DFT results

Calculations on the (010) surface of orthorhombic yttrium oxytungstate (P2$_{1}$2$_{1}$2$_{1}$) (terminated by half a layer of Y, with 4 O, 3 O, YO, Y, 3 O, W$_{2}$O, W$_{2}$O, 3 O, Y, YO, 3 O, 4 O, 4 Y and 4 O beneath, from the bulk band edges) with HSE06 yield an E$_{vac}$ − E$_{VBM}$ of 6.78 eV. With HSE06, we obtain for the (001) surface of CaSiP2 (I-42d) (ending in half a plane of P over CaSi, from the bulk band edges) an E$_{vac}$ − E$_{VBM}$ of 5.08 eV.